DFT results

| Crystal | System | Functional | Remark | Result |
|---|---|---|---|---|
| monoclinic P21/c ZrO2 co-doped with Ca (3.12%) and Nb (6.25%) on the cation sublattice | zero pressure, one Zr29Nb2CaO64 SQS | r²SCAN | not checked against measurements | one third of the trace of the optical dielectric tensor 4.92 |
| reaction Ti(CH3CH(CH2)CH3)CpCl2* + H* → TiCpCl2* + CH3CH(CH3)CH3* on Al-terminated γ-TiAl(110) | - | rev-vdW-DF2 | this method missed its lab check; the barrier may be far too high, as the path may not begin at the reactant's lowest pose | E_act vs. separately adsorbed reactants 1.35 eV |
| surface-bound C2H6 on silicon-terminated C54-TiSi2(111) | - | detailed balance with unit sticking on optB88-vdW//rev-vdW-DF2 | the same calculation in rev-vdW-DF2 missed its lab check on binding energies | log10(k_des/s⁻¹) at 200 °C 11.3; log10(k_des/s⁻¹) at 300 °C 11.6; log10(k_des/s⁻¹) at 400 °C 11.8 |
| W(110) (clean surface) | reaction MoF6 → MoF5* + F* at a full inhibitor layer of trimethoxy(propyl)silane (bound by Si(nPr)(OMe)3 → SiC5H13O2* + CH2O* + ½ H2; 2.0 per nm²), 1.48 nm² supercell | r²SCAN+rVV10 | not checked against measurements; from a constrained structure, not a true saddle; the inhibitors move aside, over an unknown barrier | apparent activation energy relative to the separated reactants -2.76 eV; transition-state destabilization by the inhibitor (positive if raised), inhibited minus uninhibited surface at their respective best sites 0.48 eV |
| dissociative attachment of a free electron to an isolated BiF molecule to form Bi⁻ and F | - | ωB97M-V//ωB97X-D3(BJ) | not checked against measurements | thermodynamic energy threshold E_thr at 0 K 2.82 eV |
| SiMe3(NHSiMe3) adsorbed on hydroxylated rutile SnO2(110), with 4.7 terminal OH and 4.7 bridging OH per nm² | molecularly adsorbed at 0.78 per nm² | r²SCAN+rVV10 | - | shortest O-H···N hydrogen bond length, from surface H to acceptor N 1.93 Å; largest-magnitude change in Si-N bond length on adsorption (signed) 0.020 Å |
| (0001)-oriented β-Si3N4 covered by NH2 and NH species at respective areal densities of 6.0 and 6.0 per nm² | etch step (*N)2(*NH)GeF + HF(g) → (*N)2GeF2···*NH2 (HF adding across the Ge-N back bond (to *NH); Ge in place of the reacting Si atom), 1.50 nm² surface cell | r²SCAN+rVV10 | charges from the smooth valence density | partial charge (Bader) on the reacting germanium at the transition state 2.29 e; partial charge (Bader) on the reacting nitrogen at the transition state -1.71 e; partial charge (Bader) on the reacting fluorine at the transition state -0.81 e; partial charge (Bader) on the reacting hydrogen at the transition state 0.58 e |
| the reaction CHCCHCCF2* → CCCHCCF2* + H* on Al-terminated θ-CuAl2(001) | - | RPBE//rev-vdW-DF2 | not checked against measurements | ΔEr (each adsorbed species calculated separately) 0.89 eV |
| a-HfO2 (6.7 OH/nm²) | surface O atom (bonded to 2 Hf, and to B of the adsorbate; 1.6 Å below the adsorbate-free surface's top heavy atom) beside intact adsorbed BCl3, adsorbed at an areal density of 0.84/nm² | r²SCAN on r²SCAN+rVV10 geometries | one small patch, and a learned potential made the glass; a bond of the surface opens | Bader atomic charge q(O) in the electronic ground state -1.50 e; Q_Bader of O (final state, incl. core-hole charge) -0.89 e |
| the reaction IrCl(CO)2* → IrCl(CO)* + CO* on Al/Ir-terminated IrAl(110) | - | harmonic transition-state theory on r²SCAN+rVV10//rev-vdW-DF2 | the same calculation in rev-vdW-DF2 missed its lab check on barriers; the barrier may be too low, as DFT didn't follow the whole path | log10 of the forward rate constant in s⁻¹ at 200 °C 11.8; log10 of the forward rate constant in s⁻¹ at 300 °C 11.9; log10 of the forward rate constant in s⁻¹ at 400 °C 12.0; log10 of the reverse rate coefficient in s⁻¹ per surface site at 300 °C, for unit coverages of the reacting species 5.1 |
| CH3CH2CH adsorbed on Si-terminated IrSi(011) (axes b < a < c) | - | optB88-vdW//rev-vdW-DF2 | the same calculation in rev-vdW-DF2 missed its lab check | E_form using CH4 gas and H2 gas as references 1.84 eV |
| anatase (TiO2) | diffusion of interstitial Mg, path: the lowest for long-range travel, charge +2 | HSE | not checked against measurements | lowest principal value of the elastic dipole difference, saddle point minus orientation-averaged ground state (positive = expansive) -7.6 eV; ΔP2 (ΔP1 ≤ ΔP2 ≤ ΔP3), principal values of the saddle-point elastic dipole minus the orientation-averaged ground-state dipole, positive = expansive 3.9 eV; ΔP_max, largest principal elastic dipole of the transition state after subtracting the orientation-averaged ground-state dipole (positive for dilatation of the crystal) 7.4 eV |
| an N dangling bond (backed by two Si and one Ga) near the interface of Si3N4 on the polar faces of GaN | 1.1 Å into the amorphous Si3N4 from interface 1, the Ga face, (0001), of GaN against Si3N4, total charge +1, reaction: N-H + H on an anion → bare N + H2 | r²SCAN | one path at one site in one model; not checked against measurements | E(initial) − E(neutral DB) − E(H2, gas) − E(hole at GaN VBM) -2.65 eV |
| surface step Ru(C2H5)Cl3* + H* ⟶ RuCl3* + C2H6* on RuAl(100) terminated by Al | - | harmonic transition-state theory on rev-vdW-DF2 | this method missed its lab check on barriers; a lower minimum lies just before the saddle | log10(kf/s⁻¹) at 200 °C, per site at unit coverages 7.0; log10(kf/s⁻¹) at 300 °C, per site at unit coverages 8.2; log10(kf/s⁻¹) at 400 °C, per site at unit coverages 9.0 |
| gaseous IrFCl3⁺ | singlet, cation of: trichlorofluoroiridium | r²SCAN-D4//ωB97X-D3(BJ) | - | singlet–triplet electronic energy gap (ET − ES) 0.21 eV |
| H adsorbed on clean AlN(10-10), coverage 4.3 nm⁻² | reaction H(g) → H(surface), 0.93 nm² surface cell | r²SCAN+rVV10 | not checked against measurements | mean reaction energy between zero coverage and this coverage -3.28 eV |